Computed values

1. H diffusion along the Σ5 (310)[001] symmetric tilt grain boundary in fcc Cu: RPBE (remark: the same calculation in r2SCAN missed its lab check) [001] diffusion activation energy, migration plus any defect formation 0.18 eV, [1-30] diffusion activation energy, migration plus any defect formation 0.21 eV, change in diffusion activation energy from bulk to boundary (direction of lowest activation energy) -0.14 eV, activation energy of the triple product sδD_gb minus that of bulk diffusion (easiest direction) -0.32 eV